Computed values

## AlN, neutral vacant N site, 36-atom cell
r2SCAN+D3(BJ) results
highest spin moment of any atom: 0.049 μ_B

## W₂Nb₂S₅Se₃ (#156), neutral vacant S site (site 5 of 5), 36-atom cell
GFN1-xTB (tight binding) results
electronic DOS in a window of about ±0.4 eV centered on the Fermi energy: 0.552 states/eV per atom

## CdMg₂O₃ (#164)
revPBE results
calculated bandgap: 2.36 eV

## Sn₂Cd₂Ni₃ (#12)
optB88-vdW results
electronic DOS in a window of about ±0.2 eV centered on the Fermi energy: 0.578 states/eV per atom

## HfTiSi4 (F222), (110) surface, 8.5 Å film
GGA-PBE results
mean nearest-neighbour (NN) spacing: 2.544 Å
slab thickness between the outermost nuclei: 7.729 Å
shortest interatomic distance: 2.463 Å

## NiCo₅ (#10), (001)-oriented surface, 6.0 Å film
GGA-PBEsol results
surface energy σ: 2.61 J m-2

## WS2 (P63/mmc), neutral H interstitial, 24-atom cell, S-rich
PBE+D3(BJ) results
energy of formation: 1.67 eV

## NiSi (#59), (001)-oriented surface, 14.0 Å film
LDA results
electronic DOS in a window of about ±0.2 eV centered on the Fermi energy: 0.407 states/eV per atom

## ordered Zr₀.₅Ti₀.₅N (#166), (112̄0)-oriented surface, 6.2 Å film
LDA results
surface energy σ: 3.09 J m-2

## ZnMn (#221), (110)-oriented surface, 8.5 Å film
GGA-PBE results
remark: not the ground state
mean nearest-neighbour (NN) spacing: 2.600 Å
slab thickness between the outermost nuclei: 6.783 Å
shortest interatomic distance: 2.597 Å

## GeBiSbSe4, sheet
r²SCAN results
remark: doubtful
ionisation energy: 4.88 eV

## Al₂GaIn₂As₅ (#8)
RPBE results
calculated widest band gap in the vicinity of the Fermi level: 0.474 eV
calculated ε(lowest unoccupied) − ε(highest occupied): 0.474 eV

## ordered GaAs₀.₅P₀.₅ (#8), (010)-oriented surface, 5.9 Å film
HSE06@PBE results
CBM depth below vacuum: 4.30 eV

## PbBaSO₅ (#8)
PW91 results
V/N: 17.5 Å³/atom

## W2GeSi3 (Amm2)
PBE+rVV10L results
remark: doubtful: it includes the strain energy of another functional's geometry
formation energy from the elements: -0.25 eV per atom

## Zn₂CdMgO₄ (#38)
LDA results
remark: doubtful: it includes the strain energy of another functional's geometry
MgZnO₂–CdZnO₂ mixing energy (Cmmm endmembers as reference): 14.78 meV atom⁻¹